DFT results

1. (0001) CuPd3 surface (space group No. 194), 8.9 Å thick film: rMS-RPBEl (remark: doubtful: it includes the strain energy of another functional's geometry) surface energy 1.35 J/m2